Relaxed structures from a DFT study of gaseous CoCp(CO)(py); name: carbonyl(cyclopentadienyl)(pyridine)cobalt

They can include metastable forms and fragments. An ion may have rearranged or come apart. Learned potentials proposed many of the starting structures.

The neutral form of CoCp(CO)(py) (11 C, 1 Co, 10 H, 1 N and 1 O atoms, triplet), relaxed in ωB97X-D3(BJ):
24
pbc="F F F"
Co -1.243 -0.148 -0.058
C -0.727 -2.288 0.24
C -2.025 -2.208 -0.354
C -2.893 -1.579 0.579
C -2.132 -1.229 1.729
C -0.797 -1.679 1.523
H 0.147 -2.764 -0.206
H -2.31 -2.607 -1.328
H -3.952 -1.37 0.424
H -2.51 -0.732 2.623
H 0.022 -1.579 2.237
C -2.355 1.251 -0.395
O -3.204 2.014 -0.516
C 1.842 0.04 -0.04
C 3.123 0.555 -0.22
C 3.261 1.832 -0.762
C 2.11 2.542 -1.101
C 0.871 1.945 -0.882
N 0.736 0.72 -0.363
H 1.683 -0.955 0.38
H 3.994 -0.041 0.063
H 4.252 2.268 -0.919
H 2.164 3.546 -1.528
H -0.057 2.467 -1.128

The cation of CoCp(CO)(py) (11 C, 1 Co, 10 H, 1 N and 1 O atoms, charge +1, doublet), relaxed in ωB97X-D3(BJ):
24
pbc="F F F"
Co -0.676 0.85 -0.456
C -1.685 2.228 0.823
C -0.529 1.771 1.461
C 0.601 2.079 0.61
C 0.131 2.807 -0.515
C -1.284 2.832 -0.438
H -2.71 2.128 1.182
H -0.482 1.231 2.407
H 1.642 1.844 0.833
H 0.735 3.194 -1.336
H -1.957 3.291 -1.162
C -2.135 0.223 -1.385
O -3.066 -0.111 -1.928
C 1.413 -1.063 -0.845
C 2.129 -2.245 -0.703
C 1.627 -3.238 0.138
C 0.422 -3.011 0.804
C -0.238 -1.805 0.603
N 0.251 -0.85 -0.204
H 1.773 -0.256 -1.488
H 3.067 -2.377 -1.245
H 2.168 -4.178 0.273
H -0.01 -3.759 1.472
H -1.186 -1.584 1.099

The anion of CoCp(CO)(py) (11 C, 1 Co, 10 H, 1 N and 1 O atoms, charge -1, doublet), relaxed in ωB97X-D3(BJ):
24
pbc="F F F"
Co -1.168 -0.038 -0.005
C -0.743 -2.319 0.237
C -2.053 -2.197 -0.315
C -2.881 -1.569 0.656
C -2.077 -1.261 1.788
C -0.757 -1.743 1.534
H 0.123 -2.753 -0.265
H -2.368 -2.545 -1.3
H -3.934 -1.31 0.529
H -2.414 -0.766 2.701
H 0.095 -1.654 2.21
C -2.324 1.217 -0.589
O -3.151 1.949 -0.936
C 1.811 0.046 0.003
C 3.076 0.544 -0.196
C 3.273 1.837 -0.758
C 2.078 2.544 -1.085
C 0.846 1.983 -0.859
N 0.641 0.725 -0.312
H 1.671 -0.948 0.434
H 3.931 -0.08 0.089
H 4.267 2.257 -0.926
H 2.121 3.548 -1.523
H -0.064 2.534 -1.113

The neutral form of Co(CO)(py) (6 C, 1 Co, 5 H, 1 N and 1 O atoms, doublet), relaxed in ωB97X-D3(BJ):
14
pbc="F F F"
Co 0.297 -0.827 -2.318
C 0.498 -1.401 -3.914
O 0.634 -1.792 -4.994
C 0.448 -0.91 0.578
C 0.3 -0.485 1.894
C -0.272 0.763 2.136
C -0.675 1.537 1.048
C -0.491 1.034 -0.236
N 0.062 -0.166 -0.471
H 0.891 -1.88 0.341
H 0.632 -1.128 2.712
H -0.402 1.128 3.158
H -1.129 2.52 1.185
H -0.792 1.605 -1.117

The cation of Co(CO)(py) (6 C, 1 Co, 5 H, 1 N and 1 O atoms, charge +1, triplet), relaxed in ωB97X-D3(BJ):
14
pbc="F F F"
Co 0.301 -0.82 -2.288
C 0.526 -1.453 -4.042
O 0.661 -1.835 -5.093
C 0.457 -0.902 0.601
C 0.304 -0.474 1.912
C -0.282 0.771 2.148
C -0.692 1.541 1.059
C -0.504 1.041 -0.222
N 0.062 -0.16 -0.451
H 0.911 -1.871 0.377
H 0.641 -1.11 2.733
H -0.418 1.136 3.169
H -1.155 2.521 1.195
H -0.813 1.615 -1.099

The anion of Co(CO)(py) (6 C, 1 Co, 5 H, 1 N and 1 O atoms, charge -1, singlet), relaxed in ωB97X-D3(BJ):
14
pbc="F F F"
Co 0.301 -0.827 -2.328
C 0.501 -1.396 -3.915
O 0.64 -1.793 -5.015
C 0.456 -0.921 0.591
C 0.302 -0.496 1.887
C -0.283 0.773 2.177
C -0.68 1.537 1.038
C -0.497 1.053 -0.233
N 0.071 -0.183 -0.523
H 0.905 -1.894 0.374
H 0.639 -1.155 2.695
H -0.417 1.135 3.199
H -1.138 2.525 1.158
H -0.803 1.642 -1.103
